| crystal | space group | case | functional | result |
|---|---|---|---|---|
| MoSn₅ | I4/mcm, No. 140 | neutral molybdenum-on-tin antisite (Mo_Sn) (9-fold site), 24-atom cell | r2SCAN+D3(BJ) | average DOS within approximately ±0.4 eV of the Fermi level 0.422 states/eV per atom |
| IrCo2Ga | F-43m | Mn substituting for Co (next to 4 Co and 4 Ir), 1 in 16 | optPBE-vdW | average DOS within approximately ±0.4 eV of the Fermi level 0.983 states/eV per atom; spin polarization P close to the Fermi level -49.82 %; largest single-site spin moment (m_max) 3.084 μ_B |
| orthorhombic perovskite NaOsO₃ (100) surface | - | 8.0 Å film | HSE | average DOS within approximately ±0.4 eV of the Fermi level 0.343 states/eV per atom |
| Ni5Si3 | P63/mcm | Fe substituting for Ni (8-fold site), 1 in 20 | r²SCAN | average DOS within approximately ±0.4 eV of the Fermi level 0.370 states/eV per atom |
| TiPt₉Pd₂ | P4/mmm, No. 123 | neutral titanium-on-platinum antisite (Ti_Pt) (site 1 of 4), 24-atom cell | BEEF-vdW | average DOS within approximately ±0.4 eV of the Fermi level 1.124 states/eV per atom |
| SrCa₃Zn₂ | P4mm, No. 99 | neutral vacancy on the calcium sublattice (V_Ca) (13-fold site), 24-atom cell | SG4 | average DOS within approximately ±0.4 eV of the Fermi level 0.899 states/eV per atom |
| Ca2HfZrSb4 | P2/m | Se substituting for Sb (next to 3 Ca, 1 Hf and 2 Zr), 1 in 16 | r²SCAN | average DOS within approximately ±0.4 eV of the Fermi level 0.241 states/eV per atom |
| MnFeSe₂F₂ | Pm, No. 6 | - | LDA | average DOS within approximately ±0.4 eV of the Fermi level 0.880 states/eV per atom; spin polarization P close to the Fermi level -24.08 %; largest single-site spin moment (m_max) 3.728 μ_B |